Calculated properties

At the LAK on r2SCAN geometries level, β-Ga2O3:Zr (C2/m) with [Zr] = 3.2×10²¹ cm⁻³ (8.33% of the Ga sites) (ordered array of neutral impurities, 6 nearest-neighbor O, pure host's r2SCAN lattice, spin-orbit coupling neglected) (remark: not checked against measurements) shows a mean energy of the lowest Zr d level in the conduction band (above the valence band edge) of 5.33 eV, a bottom of the lowest Zr d level in the conduction band (above the valence band edge) of 5.15 eV, a top of the lowest Zr d level in the conduction band (above the valence band edge) of 5.41 eV, a filling of the lowest Zr d level in the conduction band of 7 % and a share on Zr of the lowest Zr d level in the conduction band of 67 %.